We ran DFT-PBEsol on CuBiSF2 in Cmcm and found that its bulk elastic modulus is 49 GPa.
When Ca$_4$Po$_3$Te in Pm$\bar{3}$m is calculated with DFT-PBEsol, the bulk elastic modulus is 37 GPa.
When Ni3Pt3Al2 in Fmmm is calculated with PET-OMat-S (machine-learned potential), the bulk elastic modulus is 197 GPa.
When Zr2Zn2GaAl in P-6m2 is calculated with DFT-PBEsol, the bulk elastic modulus is 123 GPa.
We ran SevenNet-0 (machine-learned potential) on ZrIr$_2$Cu in P4/mmm and found that its bulk elastic modulus is 239 GPa.
When HfTa in Pm$\bar{3}$m is calculated with DFT-HSE06, the bulk elastic modulus is 141 GPa.
When V$_3$C$_2$ in R$\bar{3}$c is calculated with PET-OMat-S (machine-learned potential), the bulk elastic modulus is 249 GPa.
When CoNiCu4 in Cm is calculated with MACE-MPA-0 (machine-learned potential), the bulk elastic modulus is 146 GPa.